HSE06 ΔSCF on r²SCAN geometries predicts that a hydrogen interstitial (H_i) in B4 zinc oxide (charge +1, atom: Zn with 4 O at 1.91 to 2.26 Å and 3 Zn at 2.74 Å, 2.1 Å from the defect) (remark: such values missed their lab check, which had only other elements) has a Zn 2p XPS chemical shift relative to the defect-free host of 1.13 eV.
r²SCAN ΔSCF predicts that a Zn atom (neighbours O at 1.97, 2.00, 2.05 and 2.11 Å; nearest metal In at 2.98 Å; 1.86 Å from the defect) at an O vacancy (charge +2; the missing O was bonded to 1 In, 1 Ga and 2 Zn; nearest metals Zn at 1.9 Å, Ga at 2.4 Å, Zn at 2.5 Å, In at 2.6 Å and Ga at 3.4 Å) in InGaZnO4 in the amorphous state (remark: not checked against measurements; a learned potential made the glass; includes a lasting rearrangement of the glass; without the cell's charged background, about 0.2 eV higher per unit of positive charge) has a zinc 2p core-level binding energy minus its mean value in the film without defects of 0.51 eV.
LAK ΔSCF on r²SCAN geometries predicts that a Zn atom (with a share of the trapped electrons; neighbours O at 1.95, 2.10 and 2.28 Å; nearest metal In at 2.68 Å; 2.45 Å from the defect) at interstitial H (charge -1; as a hydroxyl; nearest metals Zn at 2.4 Å, Zn at 2.4 Å, In at 2.7 Å, In at 2.7 Å and Ga at 2.7 Å) in amorphous 5:1:3 indium-gallium-zinc oxide (remark: not checked against measurements; a learned potential made the glass; it may ionize in a larger cell; metals trap two of the electrons, and in HSE06 such forms are almost never as stable as charge +1; without the cell's charged background, about 0.2 eV higher per unit of positive charge) has a zinc 2p core-level binding energy minus its mean value in the film without defects of 0.08 eV.
r²SCAN ΔSCF gives a Zn atom (neighbours O at 1.99, 1.99 and 1.99 Å; H at 1.62 Å; nearest metal Zn at 2.91 Å; 1.62 Å from the defect) at interstitial H (charge -1; as H on metal; nearest metals Zn at 1.6 Å, Zn at 1.8 Å, In at 2.2 Å, Zn at 2.6 Å and Zn at 3.4 Å) in amorphous In-Zn-O with In:Zn = 1:3 (remark: not checked against measurements; a learned potential made the glass; usually not the lowest form at this charge; includes a lasting rearrangement of the glass; without the cell's charged background, about 0.2 eV higher per unit of positive charge) a zinc 2p core-level binding energy minus its mean value in the film without defects of 0.29 eV.
r²SCAN ΔSCF gives a Zn atom (neighbours O at 1.89, 1.97, 2.00 and 2.01 Å; nearest metal In at 2.94 Å) in amorphous 1:3:2 indium-gallium-zinc oxide (melt-quench model no. 1, without defects) (remark: not checked against measurements; a learned potential made the glass) a zinc 2p core-level binding energy minus its mean value in the film without defects of -0.24 eV.
r²SCAN ΔSCF on HSE06 geometries gives a Zn atom (bonded to 4 O at 1.86 to 2.17 Å; 4.3 Å from the defect's centre; 1.3 Å into the amorphous InGaZnO4 from the interface) at an O vacancy with added H (charge +3; 1.2 Å into the amorphous InGaZnO4 from the interface) in a stack of amorphous SiO2 on amorphous InGaZnO4 (remark: atoms' shifts narrowly missed their lab check; one small model of the interface; includes a wider rearrangement of the stack; atoms move off their sites; the passivant doesn't stay bonded at the defect) a Zn 2p binding energy shift with respect to the same atom without the defect of 1.12 eV.
HSE06 ΔSCF on r²SCAN geometries gives a Zn atom (neighbours O at 1.93, 1.95, 1.97 and 1.98 Å; nearest metal In at 3.13 Å) in amorphous In-Zn-O with In:Zn = 2:1 (melt-quench model no. 2, without defects) (remark: not checked against measurements; a learned potential made the glass) a zinc 2p core-level binding energy minus its mean value in the film without defects of -0.49 eV.
LAK ΔSCF on r²SCAN geometries gives a Zn atom (neighbours O at 1.93, 2.00, 2.00, 2.10 and 2.28 Å; nearest metal In at 3.02 Å) in amorphous In-Ga-Zn oxide (In:Ga:Zn = 2:1:1) (defect-free, quenched sample 3) (remark: not checked against measurements; a learned potential made the glass) a zinc 2p core-level binding energy minus its mean value in the film without defects of -0.23 eV.
r²SCAN ΔSCF gives the metal atom (of those within 4 Å) whose 1s level changes most at an O vacancy (charge +2) in amorphous 1:2:1 indium-gallium-zinc oxide (remark: not checked against measurements; a learned potential made the glass; without the cell's charged background, about 0.2 eV higher per unit of positive charge; some sites include a lasting rearrangement of the glass) a Zn 2p ⟨ΔEb⟩ over 5 Zn sites (zero at the mean Zn binding energy of the film without defects) of 0.50 eV, a lower end of the range of Zn 2p binding-energy shifts ΔEb at 5 Zn sites (zero at the Zn mean of the film without defects) of -0.25 eV and a Zn 2p core-level binding energy shift relative to the Zn average in the defect-free film (maximum over 5 sites where the atom is Zn) of 0.91 eV.
HSE06 ΔSCF on r²SCAN geometries predicts that a Zn atom (neighbours O at 1.88, 1.88 and 2.09 Å; H at 1.72 Å; nearest metal In at 2.90 Å; 1.72 Å from the defect) at an O vacancy holding two H (charge +2; as one H on metal and a hydroxyl; the missing O was bonded to 3 In and 1 Zn; nearest metals Zn at 1.9 Å, In at 2.0 Å, In at 2.3 Å, In at 2.9 Å and Zn at 3.7 Å) in amorphous 1:1:2 indium-gallium-zinc oxide (remark: not checked against measurements; a learned potential made the glass; without the cell's charged background, about 0.2 eV higher per unit of positive charge) has a zinc 2p core-level binding energy minus its mean value in the film without defects of 0.63 eV.
r²SCAN ΔSCF predicts that the metal atom (of those within 4 Å) whose 1s level changes most at interstitial H (charge +1) in amorphous In-Zn-O with In:Zn = 1:1 (remark: not checked against measurements; a learned potential made the glass; without the cell's charged background, about 0.2 eV higher per unit of positive charge; some sites aren't minima in HSE06; some sites include a lasting rearrangement of the glass) has a Zn 2p ⟨ΔEb⟩ over 7 Zn sites (zero at the mean Zn binding energy of the film without defects) of 0.18 eV, a lower end of the range of Zn 2p binding-energy shifts ΔEb at 7 Zn sites (zero at the Zn mean of the film without defects) of -0.21 eV and a Zn 2p core-level binding energy shift relative to the Zn average in the defect-free film (maximum over 7 sites where the atom is Zn) of 0.56 eV.
r²SCAN ΔSCF predicts that a Zn atom (with a share of the trapped electrons; neighbours O at 1.93, 2.08 and 2.13 Å; nearest metal Zn at 2.46 Å; 1.64 Å from the defect) at an O vacancy holding one H (charge -1; as H on metal; the missing O was bonded to 1 In and 3 Zn; nearest metals Zn at 1.6 Å, Zn at 1.8 Å, In at 2.0 Å, Zn at 2.2 Å and Zn at 3.1 Å) in amorphous 5:1:6 indium-gallium-zinc oxide (remark: not checked against measurements; a learned potential made the glass; it may ionize in a larger cell; metals trap two of the electrons, and in HSE06 such forms are almost never as stable as charge +1; without the cell's charged background, about 0.2 eV higher per unit of positive charge) has a zinc 2p core-level binding energy minus its mean value in the film without defects of -0.22 eV.
r²SCAN ΔSCF gives a Zn atom (neighbours O at 1.89, 1.98 and 2.01 Å; H at 1.72 Å; nearest metal Ga at 3.12 Å; 1.72 Å from the defect) at an O vacancy holding two H (charge 0; as two H on metals; the missing O was bonded to 1 In, 1 Ga and 2 Zn; nearest metals Zn at 1.9 Å, Ga at 1.9 Å, Zn at 2.2 Å, In at 2.8 Å and Ga at 3.4 Å) in amorphous In-Ga-Zn oxide (In:Ga:Zn = 3:1:2) (remark: not checked against measurements; a learned potential made the glass) a zinc 2p core-level binding energy minus its mean value in the film without defects of -0.06 eV.
r²SCAN ΔSCF predicts that a Zn atom (neighbours O at 1.98, 1.99, 1.99 and 2.04 Å; nearest metal Zn at 2.71 Å; 2.05 Å from the defect) at an O vacancy (charge +2; the missing O was bonded to 4 Zn; nearest metals Zn at 1.7 Å, Zn at 2.1 Å, Zn at 2.9 Å, Zn at 2.9 Å and Zn at 3.0 Å) in amorphous In-Zn-O with In:Zn = 1:5 (remark: not checked against measurements; a learned potential made the glass; without the cell's charged background, about 0.2 eV higher per unit of positive charge) has a zinc 2p core-level binding energy minus its mean value in the film without defects of 0.03 eV.
HSE06 ΔSCF on r²SCAN geometries predicts that a Zn atom (neighbours O at 1.92, 1.94, 1.99 and 2.10 Å; nearest metal In at 3.04 Å; 2.48 Å from the defect) at interstitial H (charge +1; as a hydroxyl; nearest metals Zn at 2.5 Å, Zn at 2.6 Å, In at 2.8 Å, Zn at 2.9 Å and Zn at 3.0 Å) in amorphous In-Ga-Zn oxide (In:Ga:Zn = 2:1:2) (remark: not checked against measurements; a learned potential made the glass; without the cell's charged background, about 0.2 eV higher per unit of positive charge) has a zinc 2p core-level binding energy minus its mean value in the film without defects of 0.24 eV.
LAK ΔSCF on r²SCAN geometries gives a Zn atom (neighbours O at 1.95, 1.98, 2.05 and 2.07 Å; nearest metal In at 3.11 Å) in amorphous 1:3:6 indium-gallium-zinc oxide (melt-quench model no. 3, without defects) (remark: not checked against measurements; a learned potential made the glass) a zinc 2p core-level binding energy minus its mean value in the film without defects of -0.25 eV.
HSE06 ΔSCF predicts that a Zn atom (bonded to 4 O at 1.88 to 2.13 Å; 2.2 Å from the defect's centre; 4.3 Å into the amorphous InGa3Zn2O8 from the interface) at an O vacancy (charge +2; 2.5 Å into the amorphous InGa3Zn2O8 from the interface) in a stack of a-HfO2 on a-InGa3Zn2O8 (remark: atoms' shifts narrowly missed their lab check; one small model of the interface; includes a wider rearrangement of the stack) has a Zn 2p binding energy shift relative to the average inside the defect-free amorphous InGa3Zn2O8 of 1.09 eV.
LAK ΔSCF on r²SCAN geometries predicts that a Zn atom (with a share of the trapped electrons; neighbours O at 1.97, 2.05 and 2.07 Å; nearest metal Zn at 2.50 Å; 1.58 Å from the defect) at an O vacancy holding one H (charge -1; as H on metal; the missing O was bonded to 4 Zn; nearest metals Zn at 1.1 Å, Zn at 1.6 Å, Zn at 2.2 Å, Zn at 3.2 Å and Zn at 3.3 Å) in amorphous 1:1:4 indium-gallium-zinc oxide (remark: not checked against measurements; a learned potential made the glass; metals trap two of the electrons, and in HSE06 such forms are almost never as stable as charge +1; includes a lasting rearrangement of the glass; without the cell's charged background, about 0.2 eV higher per unit of positive charge) has a zinc 2p core-level binding energy minus its mean value in the film without defects of 0.04 eV.
PBEsol ΔSCF on HSE06 geometries predicts that a Zn atom (bonded to 4 O at 1.93 to 2.02 Å; 7.0 Å into the amorphous In3GaZn2O8 from the interface) in a stack of amorphous HfO2 on amorphous In3GaZn2O8 (remark: atoms' shifts narrowly missed their lab check; one small model of the interface) has a zinc 2p binding energy minus its average over the interior of the amorphous In3GaZn2O8 layer of 0.02 eV, an initial-state Zn 2p CLS (vs. a-In3GaZn2O8 interior average) of 0.03 eV and a final-state part of the Zn 2p CLS (vs. a-In3GaZn2O8 interior mean) of -0.01 eV.
r²SCAN ΔSCF predicts that a Zn atom (neighbours O at 1.90, 1.94, 1.97 and 2.01 Å; nearest metal Ga at 2.67 Å; 2.49 Å from the defect) at interstitial H (charge +1; as a hydroxyl; nearest metals Zn at 2.3 Å, Zn at 2.5 Å, In at 2.7 Å, Ga at 2.9 Å and Ga at 3.0 Å) in amorphous 2:2:1 indium-gallium-zinc oxide (remark: not checked against measurements; a learned potential made the glass; includes a lasting rearrangement of the glass; without the cell's charged background, about 0.2 eV higher per unit of positive charge) has a zinc 2p core-level binding energy minus its mean value in the film without defects of 0.33 eV.
r²SCAN ΔSCF predicts that a Zn atom (with a share of the trapped electrons; neighbours O at 1.93, 1.95 and 2.08 Å; nearest metal Ga at 2.53 Å; 1.68 Å from the defect) at an O vacancy (charge 0; the missing O was bonded to 1 In, 1 Ga and 1 Zn; nearest metals Ga at 1.6 Å, Zn at 1.7 Å, In at 2.3 Å, In at 3.0 Å and Zn at 3.1 Å) in amorphous In-Ga-Zn oxide (In:Ga:Zn = 4:2:3) (remark: not checked against measurements; a learned potential made the glass) has a zinc 2p core-level binding energy minus its mean value in the film without defects of -0.17 eV.